Calculated properties

When the (11$\bar{2}$0) Ba$_4$Ta$_2$O$_9$ surface (P$\bar{6}$2m) is calculated with r2SCAN, the surface formation energy is 0.7 J/m².
In the lab, Mg2GeO4 (Fd-3m) shows a bulk modulus of 179 GPa (spinel, single crystal, 298 K, adiabatic). When magnesium orthogermanate (Mg$_2$GeO$_4$) (Fd$\bar{3}$m) is calculated with r2SCAN, the K$_0$ is 177 GPa.